Calculated properties

Ag5PS4Cl2 (Amm2), holes
functional: r2SCAN+SOC
Seebeck coefficient S at T = 300 K and doping concentration 1e+18 cm⁻³: 647 μV K⁻¹
Seebeck coefficient S at T = 300 K and doping concentration 1e+19 cm⁻³: 449 μV K⁻¹
Seebeck coefficient S at T = 300 K and doping concentration 1e+20 cm⁻³: 253 μV K⁻¹
Seebeck coefficient S at T = 300 K and doping concentration 1e+21 cm⁻³: 82 μV K⁻¹

RhAsSe (#198), CB electrons
functional: r2SCAN+SOC
remark: The undoped crystal's own electrons and holes change the coefficient by 10 μV/K or more up to 10¹⁹ per cm³ at 900 K, and the second set's often at heavier doping and lower temperature too. Those values hang on the gap, and on giving electrons and holes the same relaxation time. r2SCAN usually makes a gap too narrow. HSE06 gives these bands a gap of 1.47 eV
Seebeck coefficient S at T = 300 K and doping concentration 1e+18 cm⁻³: -602 μV K⁻¹
Seebeck coefficient S at T = 300 K and doping concentration 1e+19 cm⁻³: -406 μV K⁻¹
Seebeck coefficient S at T = 300 K and doping concentration 1e+20 cm⁻³: -232 μV K⁻¹
Seebeck coefficient S at T = 300 K and doping concentration 1e+21 cm⁻³: -114 μV K⁻¹